Computed values

compound; symmetry; functional; remark; energy relative to the I4/mmm phase [meV/atom]
CaO₂; I4₁/amd, no. 141; HSE06; doubtful: it includes the strain energy of another functional's geometry; 839.7
AlV₂; I4/mcm, no. 140; PET-OMat-S (machine-learned potential); -; 260.4
HgF; F-43m; LDA; doubtful: it includes the strain energy of another functional's geometry; 429.5
SnSe; P6₃mc, no. 186; MACE-MPA-0 (machine-learned potential); doubtful; 115.6
Li₂IrMg; F4̄3m, no. 216; RPA@r2SCAN; doubtful: it includes the strain energy of another functional's geometry; -37.47
Mo₂V; P3̄m1, no. 164; HSE06; doubtful: it includes the strain energy of another functional's geometry; 23.82
PuGa; Pm-3m; r2SCAN+SOC; doubtful: it includes the strain energy of another functional's geometry; 79.32
AgCu8; P-31m; r2SCAN; -; 11.12
Sn; Fm-3m; PBEsol; doubtful: the k-mesh, or the interpolation on it, may be too coarse; 15.02